Calculated properties

With r2SCAN with spin–orbit coupling, we obtain for hole carriers in rhombohedral BaCa<sub>2</sub>V<sub>2</sub>O<sub>8</sub> (space group R-3, #148) (remark: The holes are so heavy that they may hop rather than move in bands, which the calculation assumes) a peak thermoelectric power factor per relaxation time at 300 K of 23 ×10¹⁰ W/(m K² s), a peak thermoelectric power factor per relaxation time at 600 K of 25 ×10¹⁰ W/(m K² s) and a peak thermoelectric power factor per relaxation time at 900 K of 24 ×10¹⁰ W/(m K² s). With r2SCAN+U, we obtain for orthorhombic Sr<sub>4</sub>MnRuO<sub>8</sub> (space group Cmmm, #65) (remark: has imaginary modes) a largest imaginary phonon frequency of -152 cm^-1 and a largest phonon frequency in the Brillouin zone of 762 cm^-1.